At the r²SCAN level, Y(CN2)F (space group P2_1/m) shows an Y-projected mean phonon frequency of 180 cm⁻¹, a C-projected mean phonon frequency of 880 cm⁻¹, a N-projected mean phonon frequency of 596 cm⁻¹ and a F-projected mean phonon frequency of 296 cm⁻¹.
According to r²SCAN+rVV10 and r²SCAN, Sr4BiAsO (space group I4mm) (remark: signs depend on the cell's orientation) has a piezoelectric charge coefficient d15 of -0.6 pC/N, a piezoelectric charge coefficient d31 of -2.5 pC/N and a piezoelectric charge coefficient d33 of 9.3 pC/N.
At the r²SCAN+rVV10 level, NaOH (space group P2_1/m) (remark: has imaginary modes; without LO-TO splitting) shows a highest-frequency Γ mode without LO–TO splitting of 3776 cm⁻¹.
According to r²SCAN+U, RaCoF4 (space group P2_1) has a formation energy relative to the convex hull of 0.0 meV per atom, a crystal density of 6.45 g/cc and a ΔHf (incl. SOC) of -3.247 eV/atom.
According to r²SCAN+rVV10, Sr4Bi2O (space group I4mm) has a highest phonon frequency ω_max of 384 cm⁻¹, a maximum longitudinal phonon frequency at the Gamma point of 325 cm⁻¹, an average phonon wavenumber of 121 cm⁻¹, a first-moment Debye temperature of 233 K, a largest phonon band gap of 33 cm⁻¹ and a zero-point vibrational energy of 22.5 meV per atom.
According to r²SCAN, Ag2Si2O5 (space group Pbcn) has a ΔHf of -2.03 eV/atom.
At the r²SCAN+rVV10 level, YSbSe3 (space group P2_1/m) (300 K) shows a heat-carrier mean free path (median) of 42 nm, a κ-weighted median phonon speed of 1.8 km s⁻¹ and a κ-weighted median phonon relaxation time of 20 ps.
At the r²SCAN level, Zn2SnGeN4 (space group Pmn2_1) shows an effective e33 along the optimum direction of 0.83 C m⁻², a maximum longitudinal piezoelectric coefficient d33* of 3.6 pC/N, a highest piezoelectric d constant for shear deformation of 5.6 pC/N, a magnitude of the hydrostatic piezoelectric coefficient dh of 0.3 pC/N, a longitudinal g_max of 33.3 mV m/N and a max. thickness-mode k² of 2.0 %.
According to r²SCAN+U, Sr6NiRu2O12 (space group C2/m) (600 K) has a 50% thermal conductivity accumulation frequency at 100 nm grain size of 66 cm⁻¹ and a 90% thermal conductivity accumulation frequency at 100 nm grain size of 383 cm⁻¹.
According to r²SCAN+U, KMnPO3F3 (space group P21/c) (at 300 K) has a lattice component of thermal conductivity (κl) of 1.3 W/(m K), an isotopically pure lattice thermal conductivity of 1.3 W/(m K), a κph with boundary scattering for 100 nm grains of 1.1 W/(m K), a thermal diffusivity due to phonons of 0.55 mm²/s, a heat capacity at constant volume (Cv) of 2.31 MJ/(m³ K) and a heat-capacity-weighted anharmonic phonon linewidth as a percentage of frequency of 3.9.
At the HSE06 with spin–orbit coupling level, Ba2SrCaTe4 (space group P2/m) shows an intrinsic Seebeck coefficient along the direction of highest electrical conductivity at 900 K of -294 μV K⁻¹, a thermopower S at 900 K (undoped, direction of second-highest electrical conductivity) of -262 μV K⁻¹ and a Seebeck coefficient S of the undoped material at 900 K along the principal axis of lowest conductivity of -262 μV K⁻¹.
At the r²SCAN with spin–orbit coupling level, electron transport in CsTeF5 (space group Pnma) shows a maximum power factor per unit relaxation time (PF/τ) at 300 K of 4.2 ×10¹⁰ W/(m K² s), a maximum power factor per unit relaxation time (PF/τ) at 600 K of 11 ×10¹⁰ W/(m K² s) and a maximum power factor per unit relaxation time (PF/τ) at 900 K of 16 ×10¹⁰ W/(m K² s).